Simulation summary

Compound & Space group & Theory & Remark & Mixing enthalpy with respect to Pmmn NiCu and Pmmn NiMn [meV per atom] \\
\hline
Ni-Mn-Cu compound Ni$_{4}$MnCu$_{3}$ & Fmm2 & AM05 & doubtful: it includes the strain energy of another functional's geometry & 18.24 \\
Ni-Mn-Cu compound Ni$_{4}$Mn$_{3}$Cu & Fmm2 & PET-OMat-S (machine-learned potential) & doubtful: the cell and its end members may not have kept one structure & 26.01 \\